Compound; Space group; Case; Theory; Remark; Result
gaseous Sn(tBu)(NMe2)3; -; name: (tert-butyl)tris(dimethylamido)tin; G0W0@ωB97X-D3(BJ)//ωB97X-D3(BJ); not checked against measurements; "electron binding energy of occupied level 14, numbered downward from the highest with degenerate levels taken together 15.7 eV; electron binding energy of occupied level 15, numbered downward from the highest with degenerate levels taken together 16.9 eV; electron binding energy of occupied level 16, numbered downward from the highest with degenerate levels taken together 18.2 eV; electron binding energy of occupied level 17, numbered downward from the highest with degenerate levels taken together 19.6 eV; electron binding energy of occupied level 18, numbered downward from the highest with degenerate levels taken together 20.1 eV; electron binding energy of occupied level 19, numbered downward from the highest with degenerate levels taken together 22.5 eV"
a-InGaZnO (In:Ga:Zn = 2:1:3); -; "Ga atom (bonded to 4 O; to 5 O without the defect; 2.39 Å from the defect) at an O vacancy holding one H (charge -1; as H on metal; the missing O was bonded to 2 In, 1 Ga and 1 Zn; nearest metals In at 1.8 Å, In at 2.2 Å, Ga at 2.4 Å, Zn at 2.8 Å and Zn at 3.4 Å)"; DFT (r2SCAN); "such values missed their lab check; a learned potential made the glass; it may ionize in a larger cell; metals trap two of the electrons, and in HSE06 such forms are almost never as stable as charge +1; includes a lasting rearrangement of the glass"; "⁷¹Ga quadrupolar coupling constant C_Q 24.4 MHz; EFG asymmetry parameter η 0.48"
Si vacancy with added 3 H near the interface of pseudomorphic Si0.75Ge0.25 on Si(001); -; in the silicon, 3.4 Å away from interface 1; hybrid DFT (HSE06); "one site in one model; a nearby site is lower; a lower state of another sort isn't counted; not checked against measurements"; "E_bind(3 H) referenced to free atoms, positive for binding, q = 0 for both initial and final states 9.11 eV; energy to remove 3 H atoms to the free-atom limit, Fermi level at the top of the Si₀.₇₅Ge₀.₂₅ valence band 9.11 eV; energy gained on binding 3 isolated hydrogen atoms, Fermi level at mid-gap of Si₀.₇₅Ge₀.₂₅ 9.11 eV"
aluminum arsenide; F4̄3m, no. 216; sheared along [112̄] on the (111) plane with hydrostatic pressure held at 8 GPa, remaining stresses relaxed, stress and strain referenced to the hydrostatically compressed crystal; DFT-PBEsol; -; "Cauchy shear stress at 21% shear strain 3.26 GPa; Cauchy shear stress at 24.5% shear strain 3.29 GPa; Cauchy shear stress at 28% shear strain 3.16 GPa"
Ni atom inserted into amorphous Ni₅₀Ta₅₀; -; relaxation started from the biggest holes in the network, averaged over sites; DFT (r2SCAN); a learned potential made the glass; "q_Bader(Ni) at the energy minimum -0.80 e; atomic volume of Ni at its relaxed site from Bader analysis 12.9 Å³; magnetic moment of Ni at rest 0 μB; distance from Ni to its nearest neighbor at rest 2.33 Å"
an O vacancy with added 2 H near the interface of HfO2 on Si(001); -; 2.7 Å into the amorphous HfO2 from interface 1, the upper (001) face of Si against HfO2; hybrid DFT (HSE06); "one site in one model; the passivant doesn't stay bonded at the defect; this method missed its lab check"; defect level (+4/+2) above E_V of silicon 0.01 eV
Si(001)-2×1 topped by a layer of Ge and otherwise clean; -; "reaction AsH* → As* + H* (decomposition of an adsorbed fragment; the group's H moves to a surface Ge atom that is bonded to its site) bridging neighbouring atoms of two dimers in one row (Ge and Ge), 2.36 nm² supercell"; HSE06-D3(BJ)//r2SCAN+rVV10; "not checked against measurements; its electronic state is in doubt"; reaction energy 0.34 eV
amorphous In-Ga-Zn oxide (In:Ga:Zn = 1:1:4); -; "O atom (bonded to 2 Ga and 2 Zn; to 2 Ga and 1 Zn without the defect; 3.07 Å from the defect) at an O vacancy with one H 4.2 Å away (charge -1; as H on metal; the missing O was bonded to 1 In and 3 Zn; the metals nearest to the vacant site are Ga at 1.5 Å, In at 1.8 Å, Zn at 2.5 Å, Zn at 2.6 Å and Zn at 3.3 Å)"; DFT (r2SCAN); "such values missed their lab check; a learned potential made the glass; metals trap two of the electrons, and in HSE06 such forms are almost never as stable as charge +1"; "oxygen-17 quadrupolar coupling C_Q -2.97 MHz; EFG asymmetry parameter η 0.34"
aqueous conversion of [Bi(H2PO4)2(H2O)4]⁺ (pentagonal pyramidal, singlet, ligand bound by 2 phosphoryl O, protonated at phosphoryl O ×4) to [Bi(H2PO4)2(H2O)5]⁺ (capped octahedral, singlet, ligand bound by 2 phosphoryl O, protonated at phosphoryl O ×4); -; "balanced by liquid water; ligand, in any protonation state: phosphate"; ωB97M-V/SMD//B3LYP-D4 with 12 explicit outer waters and a learned potential's vibrations; "not checked against measurements; unsure by about 10 kJ/mol"; standard-state Gibbs free energy change (25 °C) 3.0 kJ/mol
amorphous HfO₂ with 6.7 OH per nm², then with OH replaced by F at 6.7 per nm²; -; recoil ejection of HfF from the surface, kick away from the surface along its normal, on HfF as a whole incl. bridging ligands, 4 Hf-O, 2 Hf-F and 1 F-Hf anchoring bonds, Hf 3.49 Å below the topmost atom, 1.19 nm² cell, 0 K; DFT (r2SCAN); a learned potential made the glass; "mean Bader charge on the bonded F neighbors before the kick -0.73 e; mean Bader charge on the bonded Hf neighbors before the kick 2.71 e; mean Bader charge on the bonded O neighbors before the kick -1.30 e"
MgZnO₂ (space group 26, Pmc2₁) with an Ce concentration of 6.6×10²⁰ cm⁻³ on Zn sites (3.12% of them); -; ordered alloy, periodic dopants in charge state q = 0, undoped lattice parameters from r2SCAN, w/o SOC; TASK on r2SCAN geometries; the same calculation in HSE06 missed its lab check; "calculated band gap change of the undoped host at the same electron concentration in a jellium background -0.048 eV; upward shift of the absorption onset energy (pristine host, same electron density, uniform neutralising background) 0.652 eV; optical effective mass m*_opt of the dopant-free host with as many extra electrons and a uniform neutralizing background 0.456 m₀; unscreened ħω_p (undoped host, same electron count, jellium background) 1.41 eV"
thermal ALD of Ni on Ni(111) from Ni(EtCp)2, then O2, then NH3; -; doses: 10 Pa for 2 s then 100 Pa for 10 s then 100 Pa for 10 s, with 5 s purges; a mean-field microkinetic model on r2SCAN+rVV10//rev-vdW-DF2 (worse than guessing on published processes); "this model missed its lab check; the model has no sink for the precursor's carbon, so any that stays limits growth; no sign that the precursor is stable; saturation is unsure, as dense layers rebuild the surface"; upper bound of the ALD temperature window, 50–400 °C scan 400 °C
reaction [Co(C₄H₅O₆)(H₂O)₄]²⁺ ⇌ [Co(C₄H₄O₆)(H₂O)₄]⁺ + H⁺ in aqueous solution; -; ligand, in any protonation state: L-tartrate; ωB97M-V/SMD//B3LYP-D4 with no outer waters and a literature proton hydration energy; "this method missed its lab check; the method's mean absolute error on like measurements is 4.1 log units"; "pKa (25 °C) -9.2; Δ_rG⦵(25 °C) -52.7 kJ/mol"
Ga on Al's site near the interface of Al2O3 on Al0.25Ga0.75N(0001); -; 0.9 Å into the amorphous Al2O3 from interface 2, the N face, (000-1), of Al0.25Ga0.75N against Al2O3, at a site bonded to 1 N + 3 O; TASK; "one site in one model; shallow levels aren't counted"; stable charge state across the Al₀.₂₅Ga₀.₇₅N band gap 0.00 e
P63mc phase of AlN incorporating 1.3×10²¹ P atoms per cm³ in place of 2.78% of its N atoms; -; non-SOC calculation, ordered array of neutral impurities, host at its undoped r2SCAN lattice constants; LAK on r2SCAN geometries; not checked against measurements; number of free carriers per dopant atom in the host bands 0.00
alpha-cristobalite SiO₂ (101) surface carrying 4.9 × 10¹⁴ single silanols/cm²; -; band of the Si-O stretch of OH bonded to Hf and Si (one mode per cell) at the reacting site before the step O-HfCl3* + Me2NNH2 → O-HfCl2(NHNMe2)* + HCl (earlier: HfCl4 binds at O-H and loses Cl as HCl), cell area 1.6 nm²; DFT-PBEsol; "not checked against measurements; less sure, as it couples to atoms that were held; rough, from few k-points"; absolute IR intensity A per cell (E ∥ surface, both directions summed) 460 km/mol
N₂ adsorbed on the clean Cu(100) surface; -; non-dissociative adsorption, θ = 0.99 nm⁻²; r2SCAN+rVV10; -; "total Bader charge summed over the adsorbate atoms, net of nuclear charge -0.13 e; ΔWF on adsorption -0.15 eV"
α-aluminum oxide; R3̄c, no. 167; F_O-La_Al, in the q = -1 charge state; DFT (r2SCAN); such values missed their lab check; "initial-state ΔBE(O 1s) vs. defect-free crystal (single atom at r = 2.4 Å from defect center) -1.25 eV; initial-state ΔBE(O 1s) vs. defect-free crystal (single atom at r = 2.5 Å from defect center) -0.62 eV; initial-state ΔBE(O 1s) vs. defect-free crystal (single atom at r = 2.6 Å from defect center) -0.72 eV; initial-state ΔBE(O 1s) vs. defect-free crystal (single atom at r = 2.8 Å from defect center) -0.76 eV; initial-state ΔBE(O 1s) vs. defect-free crystal (single atom at r = 2.9 Å from defect center) -0.66 eV; initial-state ΔBE(O 1s) vs. defect-free crystal (single atom at r = 3.0 Å from defect center) -0.37 eV"
H-covered GaAs(110) at a coverage of 13.3 H atoms/nm², starting from the clean surface; -; 1.35 nm² surface cell; HSE06//r2SCAN+rVV10; "a rebuilt layer, which a real surface needn't reach; r2SCAN+rVV10 missed its lab check on level shifts"; "highest occupied state of the slab's upper half relative to the vacuum level -4.87 eV; conduction band edge of the slab's upper half on the absolute (vacuum) scale -2.71 eV"
an O vacancy holding one H in amorphous In-Y oxide (In:Y = 5:1); -; mean over sites; hybrid DFT (HSE06); "a learned potential made the glass; not checked against measurements; the RPA puts such levels lower in energy; some of its traps are shallow in r2SCAN, and may ionise in a larger cell"; "transition level ε(−/+) measured down from the CBM -0.70 eV; energy of the conduction band minimum relative to the (+1/-1) transition level, after any downhill hop at each charge -0.77 eV"
monoclinic gallium(III) oxide; -; In_Ga-Mg_Ga, charge 0, spin 1/2, on the Ga site with 6 O at a mean 2.00 Å and the Ga site with 6 O at a mean 2.00 Å, about C1 symmetry, nucleus: Ga with 6 O at 1.93 to 2.09 Å, 2.09 Å from the atom with the most spin; DD-PBE0 on HSE06 geometries; the isotropic part lacks core polarization; "isotropic hyperfine parameter a(⁶⁹Ga) -40.7 MHz; ⁶⁹Ga anisotropic hyperfine parameter b (A∥ = a + 2b) 0.32 MHz"
H at the Σ5 (210)[001] symmetric tilt grain boundary in fcc Ag; -; one solute atom per 0.75 nm²; DFT (r2SCAN); not checked against measurements; solute segregation energy at the fracture surface, lowest-energy site of both surfaces, relative to an interstitial site in bulk Ag (negative means attraction to the surface) -0.55 eV
C; Fd-3m; Sb on C's site next to a vacancy of C, in the lowest form on its migration path; DFT-PBEsol; "depends on the cell's size; the same calculation in r2SCAN missed its lab check"; "lowest principal value of the elastic dipole tensor for q = -1, E_F = E_VBM (positive = expansive) -2.4 eV; intermediate principal value of the elastic dipole tensor (positive = expansive) for charge state -1, Fermi level at the VBM 46.2 eV; P_1 in the -1 charge state for E_F = E_v (elastic dipole principal values ordered P_1 ≥ P_2 ≥ P_3, positive for dilatation of the crystal) 46.2 eV"
monoclinic ZrO₂(001) hydroxylated to 7.5 bridged OH groups/nm²; -; "N atom (in C6H18HfN3; bonded to 2 C and Hf; one of 2 alike) of the adsorbed product of the step O-H* + Hf(NMe2)4 → O-Hf(NMe2)3* + HNMe2, θ = 0.93 nm⁻²"; PBEsol ΔSCF on r2SCAN+rVV10 geometries; "not checked against measurements; the product may have lower forms"; core-level shift (CLS) of N 1s referenced to the N atom with 2 C and one Hf as nearest neighbors in an isolated Hf(NMe2)4 molecule -0.68 eV
hydroxylated rutile SnO₂(110) (OH_t 4.7 nm⁻², OH_br 4.7 nm⁻²); -; "surface Sn atom (bonded to 5 O, and to O of the adsorbate; 1.9 Å below the adsorbate-free surface's top heavy atom) beside the adsorbed product of the step OH* + HCOOH → O2CH* + H2O, θ = 0.78 nm⁻²"; r2SCAN+rVV10; the product may have lower forms; "minimum Sn–O bond length 2.05 Å; longest Sn–O bond length 2.08 Å; substrate–adsorbate bond distance d(Sn–O) 2.08 Å"
ZrSi2; Cmcm; C49 structure, axes c < a < b, in shear on (010) along [001], other stresses relaxed; DFT-PBEsol; the same calculation in r2SCAN missed its lab check; τ_ideal (true shear stress, first peak) 15.4 GPa
ordered Hf₀.₅Zr₀.₅O₂; Pc, no. 7; C_O-Y_Zr, polar orthorhombic phase, Hf and Zr in alternate (001) planes, charge +2, spin 1/2, on the O site with 2 Hf and 2 Zr at a mean 2.19 Å, about C1 symmetry, nucleus: Hf with 6 O at 2.02 to 2.30 Å and 1 C at 2.26 Å, 2.26 Å from the atom with the most spin; hybrid DFT (HSE06); the isotropic part lacks core polarization; "Hf-177 isotropic HFCC 44.0 MHz; ¹⁷⁷Hf anisotropic hyperfine parameter b (A∥ = a + 2b) 10.9 MHz"
a 5-atom Mn cluster on Ta(110); -; unreacted with the surface; DFT-PBEsol; "the same calculation in r2SCAN+rVV10 missed its lab check; its magnetic state differs between methods"; energy of the heaped or upright form relative to the flat-lying form 0.96 eV
Ir(111), with a quarter layer of O in fcc hollows (2×2); -; C atom (bonded to 2 H, N and C) of intact adsorbed HNEtMe, coverage 0.98 per nm²; r2SCAN+rVV10; -; "C–H bond length 1.09 Å; C–N bond length 1.50 Å; bond length d(C-C) 1.52 Å; vertical offset Δz from the highest non-H atom of the pre-adsorption surface 1.8 Å"
(426̄1) boundary between twin-related grains of WC-type TaN; -; -; DFT (r2SCAN); -; "shortest N-N contact 2.70 Å; d_min(N-Ta) 1.99 Å; shortest Ta-Ta contact 2.65 Å"
reactant-side complex on the gas-phase abstraction pathway from CoH(PF₃)₄ + Cl to Co(PF₃)₄ + HCl; -; doublet spin state; ωB97X-D3(BJ); -; net spin population (α − β) on the first reactant moiety 0.83
rutile germania; P4₂/mnm, no. 136; Al_Ge-Si_Ge, charge 0, spin 1/2, about Cs symmetry, nucleus: Ge with 6 O at 1.83 to 2.02 Å, 2.02 Å from the atom with the most spin; hybrid DFT (HSE06); the isotropic part lacks core polarization; "⁷³Ge principal hyperfine coupling constant of smallest magnitude 5.57 MHz; ⁷³Ge principal hyperfine coupling constant of intermediate magnitude 5.86 MHz; largest-magnitude principal value of the ⁷³Ge hyperfine tensor 6.53 MHz"